First-principles data

Q: What does GGA-PBE give for In₂Cd₂MgSiO₈ [Cm] (remark: doubtful: the cell and its end members may not have kept one structure)?
A: The ΔE_mix vs. Cm Cd₃In₂SiO₈ and Cm Mg₃In₂SiO₈ is 2.952 meV atom⁻¹.